Calculated properties

rutile rhodium dioxide, F dopant on an O site (F_{O}), with 25% fluorine; MS2 (remark: doubtful: the average over energy may be far from the value at the Fermi level itself, and can even change the other way); density of states N(E) averaged over approximately EF ± 0.4 eV 0.437 states/eV per atom
ruthenium aluminide (P4/mmm, tetragonal), +3% biaxial strain in the (001) plane; DFT-LDA; density of states N(E) averaged over approximately EF ± 0.4 eV 0.759 states/eV per atom
Ru3IrNi2Al6 (P4mm); DFT (PBEsol); density of states N(E) averaged over approximately EF ± 0.4 eV 0.377 states/eV per atom
rutile-type iridium oxide; MS2; density of states N(E) averaged over approximately EF ± 0.4 eV 0.467 states/eV per atom
CuPd3 (I4/mmm, tetragonal); DFT (PBEsol) (remark: doubtful); density of states N(E) averaged over approximately EF ± 0.4 eV 1.054 states/eV per atom
Ti2OSSe (P-6m2), neutral S vacancy (6-fold site), 30-atom cell; rev-vdW-DF2; density of states N(E) averaged over approximately EF ± 0.4 eV 0.731 states/eV per atom
Cu12GeSiSn2 (Fmm2, orthorhombic); rSCAN; density of states N(E) averaged over approximately EF ± 0.4 eV 0.247 states/eV per atom
Ni4Pd3 (R-3m, rhombohedral); r2SCAN meta-GGA; density of states N(E) averaged over approximately EF ± 0.4 eV 1.017 states/eV per atom; spin polarization near the Fermi level -54.35 %; largest on-site spin moment 1.019 μB
O10RuV2W (Pmn21, orthorhombic); DFT (PBEsol); density of states N(E) averaged over approximately EF ± 0.4 eV 0.274 states/eV per atom
B2Mo3 (P4/mbm, tetragonal), C dopant on a B site (C_{B}), on 1 of 12 sublattice sites; r2SCAN+SOC; density of states N(E) averaged over approximately EF ± 0.4 eV 0.493 states/eV per atom
C3GeSi3Sn (Cm, monoclinic), P dopant on a Si site (P_{Si}) (next to 2 C), with 8.33% phosphorus; DFT (PBE); density of states N(E) averaged over approximately EF ± 0.4 eV 0.108 states/eV per atom
Sc5Si3 (P63/mcm, hexagonal), neutral vacancy on the Sc sublattice (V_{Sc}) (8-fold site), 32-atom supercell; DFT (PBEsol); density of states N(E) averaged over approximately EF ± 0.4 eV 0.678 states/eV per atom
Al5Co (P2/m, monoclinic), neutral vacancy on the Al sublattice (V_{Al}) (next to 10 Al and 2 Co), 36-atom supercell; DFT (PBEsol); density of states N(E) averaged over approximately EF ± 0.4 eV 0.438 states/eV per atom
CrGe3La (P63/mmc, hexagonal), Sr dopant on a La site (Sr_{La}), with 25% strontium; DFT-LDA; density of states N(E) averaged over approximately EF ± 0.4 eV 0.438 states/eV per atom; spin polarization near the Fermi level -1.48 %; total spin magnetic moment of the cell 5.459 μB; largest on-site spin moment 1.426 μB
Co3PtSi4 (R3, rhombohedral), Ni dopant on a Si site (Ni_{Si}) (next to 6 Co, 1 Pt and 6 Si), with 6.25% nickel; DFT (PBEsol); density of states N(E) averaged over approximately EF ± 0.4 eV 0.375 states/eV per atom
C7Nb2Ta5 (C2/m, monoclinic), N dopant on a C site (N_{C}) (site 2 of 4), with 7.14% nitrogen; DFT (PBEsol); density of states N(E) averaged over approximately EF ± 0.4 eV 0.330 states/eV per atom